DFT results

| crystal | symmetry | theory | result |
|---|---|---|---|
| tetragonal Fe4Ge2Tm | P42/mnm, no. 136 | r2SCAN | mean net atomic charge of Tm from Bader analysis 1.58 e; mean net atomic charge of Fe from Bader analysis 0.06 e; mean net atomic charge of Ge from Bader analysis -0.91 e |
| Rb2HgAuI6 | C2/m | r2SCAN+rVV10 | mean net atomic charge of Rb from Bader analysis 0.85 e; mean net atomic charge of Hg from Bader analysis 0.41 e; mean net atomic charge of Au from Bader analysis 0.14 e; mean net atomic charge of I from Bader analysis -0.37 e |
| monoclinic Bi4NiPd2 | C2/m, no. 12 | r2SCAN | mean net atomic charge of Ni from Bader analysis -0.15 e; mean net atomic charge of Pd from Bader analysis -0.50 e; mean net atomic charge of Bi from Bader analysis 0.29 e |
| trigonal Co2La9Mg3 | P-3m1, no. 164 | r2SCAN | mean net atomic charge of La from Bader analysis 0.65 e; mean net atomic charge of Mg from Bader analysis -0.96 e; mean net atomic charge of Co from Bader analysis -1.50 e |
| orthorhombic AgMgSr | Pnma, no. 62 | r2SCAN | mean net atomic charge of Sr from Bader analysis 1.28 e; mean net atomic charge of Mg from Bader analysis 1.00 e; mean net atomic charge of Ag from Bader analysis -2.28 e |
| VRuRhAl | F-43m | r2SCAN | mean net atomic charge of V from Bader analysis 1.21 e; mean net atomic charge of Ru from Bader analysis -1.54 e; mean net atomic charge of Rh from Bader analysis -1.63 e; mean net atomic charge of Al from Bader analysis 1.97 e |
| VCoNi2 | I-4m2 | r2SCAN | mean net atomic charge of V from Bader analysis 1.12 e; mean net atomic charge of Co from Bader analysis -0.25 e; mean net atomic charge of Ni from Bader analysis -0.43 e |
| tetragonal CCuFeY2 | P4/mmm, no. 123 | r2SCAN | mean net atomic charge of Y from Bader analysis 1.66 e; mean net atomic charge of Fe from Bader analysis -0.10 e; mean net atomic charge of Cu from Bader analysis -1.37 e; mean net atomic charge of C from Bader analysis -1.86 e |
| tetragonal AuIn2Y | I4/mmm, no. 139 | r2SCAN | mean net atomic charge of Y from Bader analysis 1.63 e; mean net atomic charge of Au from Bader analysis -1.13 e; mean net atomic charge of In from Bader analysis -0.25 e |
| triclinic Au6CaSn | P-1, no. 2 | r2SCAN | mean net atomic charge of Ca from Bader analysis 1.47 e; mean net atomic charge of Au from Bader analysis -0.39 e; mean net atomic charge of Sn from Bader analysis 0.87 e |
| NaPb2NpO6 | P21/c | r2SCAN | mean net atomic charge of Na from Bader analysis 0.89 e; mean net atomic charge of Pb from Bader analysis 1.41 e; mean net atomic charge of Np from Bader analysis 2.87 e; mean net atomic charge of O from Bader analysis -1.10 e |
| orthorhombic CaIn2Pd | Cmcm, no. 63 | r2SCAN | mean net atomic charge of Ca from Bader analysis 1.38 e; mean net atomic charge of Pd from Bader analysis -1.15 e; mean net atomic charge of In from Bader analysis -0.12 e |